- Mg2Pd2H (Cmce), (221) surface: PBEsol E<sub>vac</sub> − E<sub>F</sub> 4.18 eV
- Ti<sub>2</sub>NbSn intermetallic (No. 131), (2 1 0) face: r2SCAN E<sub>vac</sub> − E<sub>F</sub> 4.09 eV
- TiCr<sub>3</sub>Al<sub>2</sub> intermetallic (No. 164), (10-13) face: r2SCAN E<sub>vac</sub> − E<sub>F</sub> 4.04 eV
- MoFe2Ga4 (I4/mmm), (101) surface: r2SCAN E<sub>vac</sub> − E<sub>F</sub> 4.20 eV
- Pd<sub>2</sub>Te (palladium telluride) (No. 62), (2 1 0) face: r2SCAN E<sub>vac</sub> − E<sub>F</sub> 4.72 eV
- Ti<sub>3</sub>BO(0 3 1) surface (No. 62): PBEsol E<sub>vac</sub> − E<sub>F</sub> 4.00 eV
- Zr<sub>3</sub>O (zirconium oxide) (No. 166), (22-43) face: r2SCAN E<sub>vac</sub> − E<sub>F</sub> 3.03 eV
- MgOs<sub>2</sub>O<sub>6</sub> (magnesium osmium oxide) (No. 136), (1 1 0) face: r2SCAN E<sub>vac</sub> − E<sub>F</sub> 5.74 eV
- YCoSi<sub>2</sub> (yttrium cobalt silicide) (No. 63), (0 6 1) face, no spin: r2SCAN E<sub>vac</sub> − E<sub>F</sub> 3.96 eV
- Li2Pd2H (Cmce), (111) surface: PBEsol E<sub>vac</sub> − E<sub>F</sub> 3.63 eV
- CaPd<sub>4</sub>Si<sub>2</sub> (calcium palladium silicide) (No. 136), (1 0 0) face: r2SCAN E<sub>vac</sub> − E<sub>F</sub> 3.15 eV
- CuAl (P213), (201) surface: PBEsol E<sub>vac</sub> − E<sub>F</sub> 4.55 eV
- Li4Co4RuSi (P2/m), (211) surface: PBEsol E<sub>vac</sub> − E<sub>F</sub> 3.22 eV
- FeNi<sub>2</sub>Ge<sub>3</sub> (iron nickel germanide) (No. 62), (0 3 1) face: r2SCAN E<sub>vac</sub> − E<sub>F</sub> 4.73 eV
- HfFe<sub>4</sub>P<sub>2</sub> (hafnium iron phosphide) (No. 136), (2 0 1) face: r2SCAN E<sub>vac</sub> − E<sub>F</sub> 4.31 eV
- Ti4Al2N (P-3m1), (01-11) surface: r2SCAN E<sub>vac</sub> − E<sub>F</sub> 4.01 eV